First-principles data

| crystal | space group | system | theory | remark | result | experimental value |
|---|---|---|---|---|---|---|
| ordered GaP0.4As0.6 | I-4m2, #119 | - | DFT (PBEsol) | - | orientationally averaged effective hole mass (harmonic average) 0.139 mₑ | - |
| Pb3BeSSe3 | Cm, #8 | - | SG4 | - | orientationally averaged effective hole mass (harmonic average) 0.494 mₑ | - |
| moissanite-6H (SiC) | - | shear strain of +0.75% between the [1-100] and [11-20] directions | GFN1-xTB (tight binding) | - | orientationally averaged effective hole mass (harmonic average) 0.888 mₑ; strain energy per atom 0.271 meV per atom; shear stress 1.026 GPa | unstrained SiC (6H, P63mc): hole mass 1 m_e |
| Li3VO4 | P2/c | -3% uniaxial strain along [010], other dimensions held | DFT-LDA | - | orientationally averaged effective hole mass (harmonic average) 1.408 mₑ | - |
| B3 BeS | - | -1.5% equibiaxial strain in (111) | r2SCAN meta-GGA | - | orientationally averaged effective hole mass (harmonic average) 0.466 mₑ; strain energy per atom 5.115 meV per atom; half-trace of the in-plane stress tensor (compression negative) -3.768 GPa | - |
| C22H12S2 | P2_1, #4 | pressure: 4 GPa | SCC-DFTB+LJ (tight binding) | - | orientationally averaged effective hole mass (harmonic average) 3.848 mₑ | - |
| Ca3V2O8 | C2/m | -2.25% uniaxial strain along [010] | HLE16 | doubtful | orientationally averaged effective hole mass (harmonic average) 3.158 mₑ | - |
| C10Br8N2 | P2_1/c, #14 | pressure: 3 GPa | r2SCAN+D3(BJ)-ATM | doubtful | orientationally averaged effective hole mass (harmonic average) 2.475 mₑ | - |